DFT results

DD-RSH-CAM run on tetragonal BaTiO3, substitutional lead impurity at the barium site (remark: the perfect host is probably unstable at 0 K) finished: distance from the Pb atom to its nearest neighbour, O (charge 0) = 2.42 Å, displacement of the Pb atom from the lattice site (charge 0) = 0.38 Å